Simulation summary

When LaRhGa (Pnma) is calculated with r2SCAN, the electric field gradient V<sub>zz</sub> at La is 4.66 ×10²¹ V/m², the asymmetry parameter of the electric field gradient at La is 0.39, the magnitude of the La quadrupole coupling constant is 23.2 MHz, the highest La NQR frequency is 4.90 MHz, the electric field gradient V<sub>zz</sub> at Rh is 8.58 ×10²¹ V/m² and the asymmetry parameter of the electric field gradient at Rh is 0.05.
We ran r2SCAN+rVV10 on RbSiSe3 (P-1) and found that its Rb 4p electron count per atom (filled states) is 6.0, its DOS-weighted average of E − E<sub>VBM</sub> over occupied Rb 4p states is -10.42 eV, its Si 3p electron count per atom (filled states) is 2.3, its Se 4p electron count per atom (filled states) is 4.5 and its DOS-weighted average of E − E<sub>VBM</sub> over occupied Se 4p states is -2.18 eV.
When V<sub>5</sub>As<sub>4</sub> (I4/m) is calculated with r2SCAN, the mean Bader effective charge Q<sub>B</sub> of V is 0.85 e and the mean Bader effective charge Q<sub>B</sub> of As is -1.06 e.
When Pd<sub>5</sub>Zn<sub>2</sub>Al (I4/mmm) is calculated with r2SCAN, the ω<sub>p</sub> is 5.15 eV, the r.m.s. Fermi speed is 6.91 ×10⁵ m/s, the figure of merit ρ<sub>0λ</sub> is 13.4 ×10⁻¹⁶ Ω m², the minimum unscreened plasma frequency is 4.84 eV, the maximum Drude plasma frequency is 5.74 eV and the ρλ product along the best axis is 10.5 ×10⁻¹⁶ Ω m².
When AcAmN2 (R-3m) is calculated with r2SCAN, the net spin moment is 1.5 μB/atom.
We ran r2SCAN on Pd14AuSn (Amm2) and found that its total spin magnetic moment with spin-orbit coupling is 2.57 μB per formula unit.
When Ba<sub>3</sub>CeVS<sub>6</sub> (R-3c) is calculated with r2SCAN+rVV10, the Ce magnetic moment is 0.53 Bohr magnetons and the V magnetic moment is 2.09 Bohr magnetons.
We ran r2SCAN on the 99Ru Mössbauer effect in Sc<sub>3</sub>Ru (Immm) and found that its δ(Ru) relative to metallic Ru is 0.03 mm/s, its Ru quadrupole interaction eQV_zz is 0.82 mm/s, its electric field gradient V<sub>zz</sub> at Ru is 10.6 ×10²¹ V/m² and its asymmetry parameter of the electric field gradient at Ru is 0.98.
We ran r2SCAN+rVV10 on Rb2MgZnCl6 (R-3m) and found that its mean Bader effective charge Q<sub>B</sub> of Rb is 0.88 e, its mean Bader effective charge Q<sub>B</sub> of Mg is 1.74 e, its mean Bader effective charge Q<sub>B</sub> of Zn is 1.24 e and its mean Bader effective charge Q<sub>B</sub> of Cl is -0.79 e.
When Cs2K3NpO6 (C2/m) is calculated with r2SCAN shifted to the HSE06 gap + SOC, the principal index of refraction at λ = 589 nm with vibration direction 25° from c is 1.83, the refractive index for 589 nm light polarised at an angle of 48° to the a-axis is 1.84 and the n<sub>b</sub>(589 nm) is 1.84.
We ran r2SCAN on Mn<sub>6</sub>RuRh (P4/mmm) and found that its unscreened plasma energy of the conduction electrons is 3.91 eV, its smallest principal Drude plasma energy ħω_p is 3.16 eV, its ħω of the lowest plasmon is 11.60 eV, its solar absorptance of an opaque sample is 42 %, its visible light transmittance of a 10 nm film is 17 % and its hyperbolic spectral bandwidth Δ(ħω) is 0.00 eV.
We ran r2SCAN on Mg<sub>2</sub>In<sub>7</sub> (P-31m) and found that its hyperbolic spectral bandwidth Δ(ħω) is 0.00 eV and its absorptive part ε<sub>2</sub> of the interband dielectric function averaged from 800 to 2500 nm is 85.
When Cs2TeOF4 (Cmcm) is calculated with HSE06, the calculated VBM–CBM gap is 6.7 eV.
When RuPt (R-3m) is calculated with r2SCAN, the Im ε<sub>inter</sub> at ħω = 3 eV is 18 and the Im ε<sub>inter</sub> at ħω = 5 eV is 5.2.
When Pt<sub>4</sub>B<sub>3</sub> (C2/c) is calculated with r2SCAN, the G is 32.7 GPa, the modulus of elasticity is 93.7 GPa, the ν is 0.43, the density is 15.3 g cm⁻³, the K is 231 GPa and the universal elastic anisotropy index is 8.8.
We ran r2SCAN+rVV10 on C<sub>8</sub>H<sub>18</sub>Cu<sub>3</sub>N<sub>12</sub>O<sub>6</sub>S<sub>2</sub> (P-1) and found that its valence-band effective DOS at 300 K is 1.9e+20 per cm³, its splitting between the top valence band and the next same-spin band is 0.02 eV and its absolute VBM↑–VBM↓ separation is 0.17 eV.